Computed values

Mo [Im-3m], randomly placed Hf atoms on Mo sites, 3.0 per 100 lattice sites
functional: r2SCAN on PBEsol geometries
N(EF): 0.48 states/(eV atom)

theta-Al2O3, vacancy-Ga pair (V_O–Ga_Al), charge +1, spin 1/2, on the Al site with 4 O at a mean 1.77 Å and the O site with 3 Al at a mean 1.83 Å, about Cs symmetry, nucleus: O with 2 Al at 1.75 to 1.87 Å and 1 Ga at 1.83 Å, 1.83 Å from the atom with the most spin, mean of 2 alike
functional: DD-PBE0 on HSE06 geometries
remark: this charge is never the stable one
¹⁷O A_iso: -37.0 MHz
uniaxial hyperfine constant b of the oxygen-17 nucleus (A∥ = a + 2b): -11.0 MHz
e²qQ/h for ¹⁷O: 5.10 MHz
spin density integrated over the atom's Voronoi cell: 0.063 electrons

elementary step N2H4* → NH2NH* + H* on CH2CHCH2-covered Rh(211) with 2.8 preadsorbed CH2CHCH2 per nm², 1.07 nm² surface supercell
functional: harmonic transition-state theory on optB88-vdW//rev-vdW-DF2
remark: the same calculation in rev-vdW-DF2 missed its lab check on clean surfaces' barriers
log10(k1/s⁻¹), forward step, T = 200 °C: 7.1
log10(k1/s⁻¹), forward step, T = 300 °C: 8.1
log10(k1/s⁻¹), forward step, T = 400 °C: 8.9

TiSi2 [Cmcm, no. 63], freestanding 0.45-nm-diameter nanowire oriented along the [100] direction, TiSi3 per period, 4 atoms in total
functional: RPBE on rescaled r2SCAN geometries
remark: partly reconstructed from the ideal cut
maximum atomic magnetic moment: 1.28 μ_B
minimum atomic magnetic moment m_min (negative when opposite to the largest moment): -0.03 μ_B
net magnetic moment per 4-atom cell (sum of atomic moments): 1.23 μ_B